First-principles data

According to GGA-PBE, intermetallic Mg<sub>2</sub>Cu<sub>3</sub>Au (R-3m) has a V/N of 15.9 Å3/atom.